Simulation summary

Crystal & Functional & Remark & Result \\
\hline
stepped Ta(110) surface with a single Pd adatom at a close-packed step & r2SCAN+rVV10 & this method missed its lab check on barriers; the slab's magnetism may be an artefact & diffusion barrier for hopping along the lower step edge 0.514 eV \\
single titanium adatom at the B-type step edge, with its triangular microfacet, on aluminum (111) & GGA-PBEsol & the same calculation in r2SCAN+rVV10 missed its lab check on barriers; the adatom is metastable, as it's lower once it enters or rearranges the surface; functionals disagree on its spin & diffusion barrier for hopping along the lower step edge 0.185 eV; E_hop for descent over the step (from the upper edge) 0.742 eV; activation energy for step descent via the exchange mechanism, starting at the upper edge 0.062 eV \\